WC gives a (010)-oriented surface of oP10-FeB4 (5.3 Å thick layer) a DOS within ~0.2 eV of E_F of 0.429 states/eV per atom, a spin polarisation in the vicinity of the Fermi level of -30.64 % and a maximum atom-resolved spin moment of 0.513 μ_B.
PET-OMAD-S (machine-learned potential) predicts that ordered Ta0.5Nb0.5P (space group Cm, no. 8) has a ΔE_f of -1.1 eV per atom.
PBEsol predicts that the (001) surface of Ni3Al4 (space group C2/m) (13.7 Å film) (remark: doubtful: it includes the strain energy of another functional's geometry) has an E_surf of 1.6 J/m^2.
PBEsol gives the (010) surface of IrPt (space group Pmmn) (11.6 Å film) a DOS within ~0.2 eV of E_F of 1.429 states/eV per atom.
PBEsol gives ordered Ga1.5Al0.5O3 (space group Cm, no. 8) a lattice parameter a of 12.15 angstrom, a length of lattice vector b of 3.006 angstrom and a lattice parameter c of 5.774 angstrom.
PBEsol gives a neutral germanium-on-silicon antisite (Ge_Si) (site 7 of 7) in Sn2Ge3Si7 (space group P3m1, no. 156) (supercell size: 36 atoms, reference: pure elements) an E_f of -0.1 eV.
MACE-MPA-0 (machine-learned potential) gives a (100)-oriented surface of PtBaSi3 (space group I4mm, no. 107) (8.8 Å thick layer) an E_surf of 0.8 J/m^2.
PET-MAD-S 1.6 (machine-learned potential) gives a neutral Zr vacancy (site 1 of 2) in Zr3Ti2C5 (space group C2/m) (30-atom cell, from the pure elements) an E_f of 9.1 eV.
LDA gives ordered In0.5Al0.5Sb (space group R3m, no. 160) a calculated energy gap between occupied and unoccupied states of 0.075 eV.
PBEsol gives substitutional nitrogen on the oxygen site (N_O) (site 3 of 6) in Zn2MgO3 (space group P3m1, no. 156) (doped with 16.7% nitrogen) a lattice parameter a of 3.230 angstrom, a lattice parameter c of 15.78 angstrom, an average distance from the dopant site to its 4 nearest neighbors of 1.997 angstrom and a volume change per atom of 0.157 %.
r2SCAN gives a neutral Pd vacancy in Lu2Pd2Pb (space group P4/mbm) (30-atom cell) a DOS within ~0.4 eV of E_F of 0.491 states/eV per atom.
PBEsol gives Pt (space group Fm-3m) a lattice parameter a of 3.916 angstrom, a crystallographic density D_x of 21.57 g/cc, a mean nearest-neighbor separation of 2.769 angstrom and an avg. distance from Pt to its 12 NNs of 2.769 angstrom. In the lab, it shows a = 3.924 Å (291 K, X-ray diffraction) and a density of 21.4 g/cm³ (at STP).
LDA gives a neutral As vacancy in BeGePAs (space group R3m) (28-atom cell) a DOS within ~0.4 eV of E_F of 0.134 states/eV per atom.
PBEsol predicts that a (110)-oriented surface of bronze-phase TiO2 (10.7 Å thick layer) has a calculated smallest direct gap of 2.842 eV. Experiment gives bulk TiO2 (anatase, I41/amd) a smallest direct gap of 3.5 eV.
vdW-DF2 gives NiPd (space group R-3m, no. 166) a magnetic moment of 0.5 μB per atom.
PBEsol predicts that neutral boron at an interstitial site (B_i) in RhO2 (space group P4_2/mnm, no. 136) (24-atom supercell) (remark: doubtful: the average over energy may be far from the value at the Fermi level itself, and can even change the other way) has a DOS within ~0.4 eV of E_F of 0.481 states/eV per atom.
PBEsol gives a neutral vacancy on the carbon sublattice (v_C) in V4C3N (space group Pm-3m, no. 221) (32-atom supercell) a DOS within ~0.4 eV of E_F of 0.611 states/eV per atom.
PBEsol predicts that substitutional titanium on the zirconium site (Ti_Zr) in VZrN2 (space group P-3m1, no. 164) (-4.5% biaxial strain in the (0001) plane (indexed on the ordered cell), 1 in 9) has a lattice parameter a of 2.804 angstrom, a lattice parameter c of 5.629 angstrom, an average distance from the dopant site to its 6 nearest neighbors of 2.221 angstrom and a volume change per atom of -0.713 %.
MACE-MPA-0 (machine-learned potential) gives TiZrGe2Si2 (space group C2, no. 5) a Voigt–Reuss–Hill shear modulus of 83.59 GPa and an isotropic Young's modulus in the Voigt–Reuss–Hill (VRH) scheme of 207.7 GPa.
r²SCAN+rVV10 predicts that neutral hydrogen at an interstitial site (H_i) in FeNaF3 (space group Cmcm, no. 63) (30-atom supercell) (remark: doubtful: the cell isn't fully relaxed) has a total spin magnetic moment of the cell of 23 μ_B and a maximum atom-resolved spin moment of 3.405 μ_B.
LDA gives the neutral zirconium self-interstitial (Zr_i) in ordered Hf0.5Zr0.5C (space group R-3m, no. 166) (28-atom supercell) a DOS within ~0.4 eV of E_F of 0.247 states/eV per atom.
PBEsol predicts that a (001)-oriented surface of pyrite-type PdAs2 (12.2 Å thick layer) (remark: doubtful: it includes the strain energy of another functional's geometry) has an E_surf of 0.9 J/m^2.
SevenNet-0 (machine-learned potential) gives WCrCa2O8 (space group I-4m2, no. 119) an average volume per atom of 15 Å^3/atom.
HSE06@PBE predicts that SnSe2 (space group I-42d) has a calculated E_gap of 2.1 eV. In experiments on SnSe2 (phase not stated), the band gap is 1.0 eV (single crystal, indirect, forbidden transitions, optical absorption).
PBEsol gives GeSnPCl (space group R3m) a calculated E_gap of 0.0 eV.
PBE predicts that substitutional antimony on the sulfur site (Sb_S) in LaCsS2 (space group R-3m, no. 166) (1 out of 14) has an energy of substitution of 3.6 eV.
PBE gives a neutral vacancy on the silver sublattice (V_Ag) in AgZr2 (space group I4/mmm, no. 139) (27-atom supercell) (remark: doubtful: the k-mesh, or the interpolation on it, may be too coarse) a DOS within ~0.4 eV of E_F of 0.734 states/eV per atom.
WC gives a neutral Na vacancy (site 2 of 2) in Na2MgSiO4 (space group Pc) (32-atom cell, from the pure elements) (remark: doubtful: it includes the strain energy of another functional's geometry) an E_f of 4.6 eV.
HSE06@PBE predicts that a (010)-oriented surface of GeSi2 (space group Imm2, no. 44) (hydrogen-terminated film, 17.7 Å thick) has a calculated E_gap of 1.4 eV.
PBE gives antiperovskite TlTi3N a lattice parameter a of 4.212 angstrom, a crystallographic density D_x of 8.046 g/cc, a mean nearest-neighbor separation of 2.280 angstrom and an avg. distance from Tl to its 12 NNs of 2.978 angstrom. As measured, it has a = 4.191 Å (perovskite).
PET-OMat-S (machine-learned potential) gives NiCoB2 (space group P2_1/m, no. 11) a lowest optical phonon frequency at Γ (imaginary shown as negative) of 179.7 1/cm.
PET-MAD-S 1.6 (machine-learned potential) predicts that Li2VBiO6 (space group R3) has an average volume per atom of 11 Å^3/atom.